DFT results

| Compound | Theory | Shortest bond from adsorbate W to surface W [Å] | Shortest bond from adsorbate I to surface W [Å] | Shortest bond from adsorbate O to surface W [Å] | W-I bond length within the adsorbate [Å] | W-O bond length within the adsorbate [Å] |
|---|---|---|---|---|---|---|
| WOI adsorbate on W(110) | rev-vdW-DF2 | 2.56 | 2.90 | 1.99 | 2.75 | 1.87 |